Simulation summary

Formula & Symmetry & Method & Volume per atom [Å³ per atom] \\
\hline
SrAuOBr & Cmcm & DFT-PBE & 27.1 \\